{"compound": "Zr5AgSn3", "space_group": "P6_3/mcm", "method": "PBEsol", "bulk elastic modulus [GPa]": 119}